{"formula": "gadolinium iron boride GdFe₄B", "sg": "P6/mmm", "case": "Mössbauer hyperfine parameters of 155Gd", "xc": "r²SCAN", "site-averaged isomer shift δIS (rel. to SmPd₃ source) [mm/s]": 0.19}
{"formula": "LaGd3S6", "sg": "P21/m", "case": "155Gd Mössbauer spectrum", "xc": "r²SCAN", "site-averaged isomer shift δIS (rel. to SmPd₃ source) [mm/s]": 0.51}
{"formula": "gadolinium zirconium oxide Gd₄Zr₃O₁₂", "sg": "P1", "case": "Mössbauer hyperfine parameters of 155Gd", "xc": "r²SCAN", "site-averaged isomer shift δIS (rel. to SmPd₃ source) [mm/s]": 0.51}
{"formula": "Gd₂(CN₂)NCl", "sg": "Cmmm", "case": "Mössbauer hyperfine parameters of 155Gd", "xc": "r²SCAN", "site-averaged isomer shift δIS (rel. to SmPd₃ source) [mm/s]": 0.52}
{"formula": "Gd6NiTe2", "sg": "P-62m", "case": "155Gd Mössbauer spectrum", "xc": "r2SCAN+rVV10", "site-averaged isomer shift δIS (rel. to SmPd₃ source) [mm/s]": 0.26}
{"formula": "Gd2VO4(AsO4)", "sg": "I-4m2", "case": "155Gd Mössbauer spectrum", "xc": "r²SCAN", "site-averaged isomer shift δIS (rel. to SmPd₃ source) [mm/s]": 0.59}